Within PBEsol, AgCu5Sn2 (space group Pmm2) is found to have an enthalpy of formation of 0.00 eV atom⁻¹.
CoY$_{3}$Zn$_{2}$ (space group #123) was studied in optPBE-vdW, where its volume equals 21.6 Å3/atom.
Within vdW-DF-cx, Ag$_{2}$GaPtSc$_{4}$ (space group #166) is found to have a density of states N(E) averaged over approximately E$_{F}$ ± 0.2 eV of 0.797 states/eV per atom.
Within MACE-MPA-0 (machine-learned potential), Au$_{2}$Fe$_{4}$Pt (space group #65) is found to have an enthalpy of formation of 0.03 eV atom⁻¹.
Within PBEsol+DMFT, CSV$_{2}$ (space group #194) is found to have a largest persistent d-electron local moment in the paramagnet of 0.251 Bohr magnetons, a max. d-shell μ$_{inst}$ of 1.812 Bohr magnetons and a QP mass enhancement of 1.343.
AgCo$_{7}$Nb$_{3}$Ti (space group #160) was studied in PET-OMat-S (machine-learned potential), where its enthalpy of formation equals -0.06 eV atom⁻¹.
Within DSH, C$_{16}$H$_{20}$S$_{2}$ (space group #2) (at 1 GPa) is found to have a calculated band gap of 4.47 eV.
Within PBEsol, La4AlSiNO8 (space group P21/c) is found to have a ρ of 5.417 g/cm³, a mean nearest-neighbor separation of 1.969 Å, a lattice constant a of 8.033 Å, a unit cell dimension b of 10.89 Å, a lattice parameter c of 11.26 Å and a lattice parameter β (conventional cell) of 110.4 °.
Within rev-vdW-DF2, beta-cristobalite silica (space group #122) is found to have a calculated band gap of 5.75 eV. In the lab, SiO2 (amorphous, fused silica) shows a band gap of 9.0 eV (298 K).
Hf$_{2}$Se$_{3}$ (space group #12) was studied in HSE06, where its enthalpy of formation equals -1.40 eV atom⁻¹.
Hf$_{3}$O$_{10}$Pb$_{4}$ (space group #139) was studied in r²SCAN, where its electron effective mass equals 0.41 mₑ.
Fe$_{3}$Mn$_{3}$NiPt (space group #99) was studied in N12 (remark: doubtful), where its density of states N(E) averaged over approximately E$_{F}$ ± 0.2 eV equals 1.198 states/eV per atom, its spin polarization P close to the Fermi level equals -3.52 % and its largest atomic spin magnetic moment equals 1.980 Bohr magnetons.
SSe$_{2}$Te$_{3}$Zr$_{3}$ (space group #156) (in the unit cell of Pt$_{3}$SSe$_{2}$Te$_{3}$) was studied in SCAN, where its density of states N(E) averaged over approximately E$_{F}$ ± 0.2 eV equals 0.223 states/eV per atom.
Within HSE06, ordered Ti$_{2}$PdSi$_{1.5}$Ge$_{0.5}$ (space group #38) is found to have a density of states N(E) averaged over approximately E$_{F}$ ± 0.2 eV of 0.333 states/eV per atom.
Within LDA, HgIn$_{4}$Sb$_{4}$Te (space group #160) (remark: doubtful: it includes the strain energy of another functional's geometry) is found to have an enthalpy of formation of -0.10 eV atom⁻¹.
Within AM05, MnSn (space group #12) is found to have a magnetization M of 1.50 μ_B/atom.
Within r²SCAN, Al$_{2}$CoPt (space group #146) is found to have a density of states N(E) averaged over approximately E$_{F}$ ± 0.4 eV of 0.605 states/eV per atom.
Within optB86b-vdW, ordered BeSiP$_{1.5}$As$_{0.5}$ (space group #6) (ordered, space group P1, 50% unlike pairs) (remark: doubtful: it includes the strain energy of another functional's geometry) is found to have an energy difference ΔE with respect to the C2 ordered configuration of 72.65 meV atom⁻¹.
Within r²SCAN, FeCoO4 (space group Imm2) (on the lattice of FeIrO4) is found to have a density of states N(E) averaged over approximately E$_{F}$ ± 0.4 eV of 0.312 states/eV per atom, a spin polarization P close to the Fermi level of 26.27 % and a largest atomic spin magnetic moment of 3.366 Bohr magnetons.
Within PBEsol, InMgPdZr (space group #216) is found to have a C$_{44}$ of 55.01 GPa and an isotropic Poisson ratio (VRH) of 0.379.
A two-dimensional crystal of CoFeIP (ε$_{biax}$ = +1% in plane) was studied in PBEsol (remark: doubtful), where its WF equals 3.09 eV.
AgCs$_{2}$F$_{6}$Rh (space group #225) was studied in PBEsol, where its bulk modulus equals 53 GPa.
Within PBEsol, Fe3Zn (space group R-3m) (spins ferromagnetic) is found to have a magnetization M of 0.89 μ_B/atom.
Within HSE06, Au$_{2}$LaSi$_{2}$ (space group #129) (in the unit cell of UAu$_{2}$Si$_{2}$) is found to have a calculated band gap of 0.00 eV.